[r2SCAN-D4/SMD//B3LYP-D4 with 12 explicit outer waters] aqueous-phase deprotonation step [SnCl2(OH)2(H2O)2] → [SnCl2(OH)3(H2O)]⁻ + H⁺ (remark: the same calculation in ωB97M-V/SMD missed its lab check; the method's mean absolute error on like measurements is 2.6 log units): pKa at 25 °C = 0.6
[DLPNO-CCSD(T)/CBS//B3LYP-D4 plus ωB97M-V/SMD solvation with no outer waters and a literature proton hydration energy] the aqueous equilibrium [Pd(NH3)3(H2O)]²⁺ ⇌ [Pd(NH3)3(OH)]⁺ + H⁺ (remark: the same calculation in ωB97M-V/SMD missed its lab check; the method's mean absolute error on like measurements is 4.4 log units): pKa at 25 °C = 5.3
[LC-ωPBE-D3(BJ)/SMD//B3LYP-D4 with no outer waters and a literature proton hydration energy] acid dissociation [Ga(C6H4O2)(H2O)4]⁺ ⇌ [Ga(C6H4O2)(OH)(H2O)3] + H⁺ in water, ligand, in any protonation state: catecholate (remark: the same calculation in ωB97M-V/SMD missed its lab check; the method's mean absolute error on like measurements is 4.1 log units): pKa at 25 °C = 3.0
[ωB97M-V/SMD//B3LYP-D4 with 12 explicit outer waters] [YCl(H2O)7]²⁺(aq) ⇌ [YCl(OH)(H2O)6]⁺(aq) + H⁺(aq) (remark: this method missed its lab check; the method's mean absolute error on like measurements is 1.6 log units; a species may have a lower form): pKa at 25 °C = 9.3, standard Gibbs energy of reaction at 25 °C = 52.9 kJ/mol
[ωB97M-V/C-PCM//B3LYP-D4 with no outer waters and a literature proton hydration energy] acid dissociation [Si(C2HO4)(OH)3(H2O)] ⇌ [Si(C2O4)(OH)3]⁻ + H2O + H⁺ in aqueous solution, ligand, in any protonation state: oxalate (remark: the same calculation in ωB97M-V/SMD missed its lab check): pKa at 25 °C = -7.9
[ωB97M-V/C-PCM//B3LYP-D4 with no outer waters and a literature proton hydration energy] aqueous-phase deprotonation step [NbOF3(H2O)2] → [NbOF3(OH)(H2O)]⁻ + H⁺ (remark: the same calculation in ωB97M-V/SMD missed its lab check): pKa at 25 °C = -2.0
[PBE0-D3(BJ)/SMD//B3LYP-D4 with 12 explicit outer waters] aqueous-phase deprotonation step [Cu(C3H3O4)(H2O)2] → [Cu(C3H2O4)(H2O)2]⁻ + H⁺, ligand, in any protonation state: malonate (remark: the same calculation in ωB97M-V/SMD missed its lab check; the method's mean absolute error on like measurements is 2.2 log units): pKa at 25 °C = 1.9
[ωB97M-V/C-PCM//B3LYP-D4 with no outer waters and a literature proton hydration energy] the aqueous equilibrium C7H6O2 ⇌ C7H5O2⁻ + H⁺, ligand, in any protonation state: benzoate (remark: the same calculation in ωB97M-V/SMD missed its lab check): pKa at 25 °C = 8.0